r²SCAN gives a Si vacancy near the interface of nitrided SiO2 on 4H-SiC(11-20) (2.2 Å into the 4H-SiC from interface 1) (remark: one site in one model; the defect moves or rebonds away from this site; includes a wider rearrangement of the stack; the same calculation in HSE06 missed its lab check) a transition level above valence band of 4H-SiC (+2/+1) of 0.68 eV, a transition level above valence band of 4H-SiC (+1/0) of 1.37 eV and a transition level above valence band of 4H-SiC (0/-2) of 1.75 eV.